According to r2SCAN meta-GGA, Ba2BiSbO5 (space group P21, #4) has a mean Bi–neighbor distance (4 nearest neighbors) of 2.227 Å and a mean Sb–neighbor distance (4 nearest neighbors) of 2.108 Å.
According to GGA-PBEsol, MgCdGe2Bi3As (space group P1) has a mean Bi–neighbor distance (4 nearest neighbors) of 2.816 Å.